First-principles data

formula, system, functional, remark, result
"fluorinated monoclinic ZrO2(-111), with 18.0 F per nm²", "ligand transfer F* + AlCl3 → Cl* + AlFCl2, which hands Cl to a top Zr atom (originally bonded to 5 F and 3 O), 1.33 nm² cell", ωB97M-V//r²SCAN+rVV10, "r2SCAN+rVV10 missed its lab check on barriers; a higher saddle may lie on the way; a more strongly bound state lies off this path; the starting site has a lower form; the surface is metastable, as it has a lower form", overall barrier including desorption (largest rise from any state to a later one) 1.73 eV
"(0001) surface of fluorinated α-Al2O3, 10.2 F atoms/nm²", "ligand transfer F* + Zn(C2H5)2 → C2H5* + ZnF(C2H5), which hands C2H5 to a top Al atom (originally bonded to 2 O and 2 F), surface area of 1.37 nm² per cell", rev-vdW-DF2//r²SCAN+rVV10, r2SCAN+rVV10 missed its lab check on barriers; a more strongly bound state lies off this path; the starting site has a lower form, overall barrier including desorption (largest rise from any state to a later one) 0.91 eV
nitrogen diffusion toward the stepped Ru(10-15) surface from below, "nitrogen at 1.0 atoms/nm², resurfacing from the most favorable site at most 2.15 Å deep to the most favorable surface site", BEEF-vdW on rescaled rev-vdW-DF2 geometries, the same calculation in rev-vdW-DF2 missed its lab check, "effective barrier for the overall process, ZPE not included 0.01 eV"